According to DFT (PBEsol), the band of the antisymmetric C-H stretch of CH2 bonded to two C (one mode per cell) at the reacting site after the step O-H* + Ru(EtCp)(dmpd) → O-Ru(EtCp)* + Hdmpd (dmpd = 2,4-dimethylpentadienyl) on α-cristobalite SiO2(101) with a single-silanol density of 4.9 nm⁻² (1.6 nm² per periodic cell) (remark: not checked against measurements; the product may have lower forms; rough, from few k-points) has an in-plane IR intensity per cell (x + y) of 9.6 km/mol.

At the r2SCAN+rVV10 level, the band of the Si-H stretch of SiH bonded to three Si (one mode per cell) at the reacting site before the step H* + H* → H2(g) (at neighbouring atoms of two dimers in one row (Si-H and Ge-H)) on otherwise clean Si(001)-2×1 (2.4 nm² cell) (remark: not checked against measurements; this method's intensities are noisy on Si and Ge, and weak ones by twofold or more) shows a per-cell infrared absorption intensity for light polarized normal to the surface of 13 km/mol.